Computed values

cubic Cu₃Zn (space group #221), nickel replacing copper (Ni_Cu), substitution level 1/24
functional: DFT (PBEsol)
density of states within about 0.4 eV of the Fermi energy: 0.302 states/eV per atom

rhombohedral BaPt₃ (space group #166)
functional: DFT (PBEsol)
density of states within about 0.2 eV of the Fermi energy: 0.530 states/eV per atom

cubic YPdNiIn (space group #216)
functional: MACE-MPA-0 (machine-learned potential)
E_form: -0.6 eV/atom

tetragonal Pd₅Ag₄Zn (space group #123)
functional: PET-OMAD-S (machine-learned potential)
remark: without LO-TO splitting
highest optical phonon frequency at Γ: 226 cm-1

rhombohedral Hf₂TiTe₆ (space group #148), neutral copper interstitial (Cuᵢ), 36-atom supercell, elemental reference states
functional: rVV10
formation energy: 0.5 eV

tetragonal AgCuZn₂ (space group #119)
functional: r2SCAN+SOC
density of states within about 0.2 eV of the Fermi energy: 0.221 states/eV per atom
⟨vF⟩: 12.48 10⁵ m/s

monoclinic Hg₃S₂Se (space group #9), (010) surface, 19.0 Å thick film
functional: r2SCAN+D3(BJ)-ATM
theoretical min. direct gap: 0.341 eV

tetragonal La₂Y₂Ge₂O (space group #139), chlorine replacing oxygen (Cl_O), substitution level 1/5
functional: DFT (r2SCAN)
unit-cell parameter a: 4.642 angstrom
lattice constant c: 16.30 angstrom
mean dopant-site bond length (CN = 4): 2.502 angstrom
ΔV_atom/V_atom: 2.689 %

cubic Cs₂NaTiF₆ (space group #225), (110) surface, 6.2 Å thick film
functional: DFT (r2SCAN)
electron affinity (EA): 1.5 eV

tetragonal Ag₅ZnIn (space group #123), silicon replacing indium (Si_In), substitution level 1/4
functional: WC
remark: doubtful: it includes the strain energy of another functional's geometry
energy of substitution: 0.7 eV

trigonal Ta₅VCN₅ (space group #156), tungsten replacing vanadium (W_V), substitution level 1/4
functional: DFT (PBEsol)
energy of substitution: 1.1 eV

rhombohedral BaSrBiAt (space group #160), neutral strontium vacancy defect (Vac_Sr), periodic cell with 28 atoms
functional: hybrid DFT (HSE06)
remark: doubtful
theoretical occupied-unoccupied gap: 0.658 eV